{"formula": "alpha-cristobalite SiO₂ (101) surface carrying 4.9 × 10¹⁴ single silanols/cm²", "case": "band of the Si-O stretch of OH bonded to Si (mixed with the motion of the slab's own bonds; 3 modes per cell) at the reacting site after the step O-HfCl3* + O → O-HfOCl2* + Cl (earlier: HfCl4 binds at O-H and loses Cl as HCl), lateral cell size 1.6 nm²", "xc": "r²SCAN+rVV10", "remark": "the product may have lower forms", "mean length of the stretching bonds [Å]": 1.613, "Cartesian force constant between the bond's two atoms (along the bond) [eV/Å²]": 29.0, "share of the named motion in the band [%]": 67}